{"compound": "gas-phase reaction Ge(NMe2)4 → Ge(NMe2)3 + NMe2", "method": "r²SCAN-D4//PBE0-D3(BJ)", "remark": "not checked against measurements", "bond dissociation enthalpy at 298 K [kJ/mol]": 257.6}
{"compound": "the gas-phase reaction TiCp2(OiPr)2 → TiCp2(OH)(OiPr) + propene", "method": "transition-state theory on r²SCAN-D4//PBE0-D3(BJ)", "remark": "not checked against measurements", "log10 of the HPL rate constant k∞ in s⁻¹ at 200 °C": -13.5, "log10 of the HPL rate constant k∞ in s⁻¹ at 300 °C": -8.8, "log10 of the HPL rate constant k∞ in s⁻¹ at 400 °C": -5.4}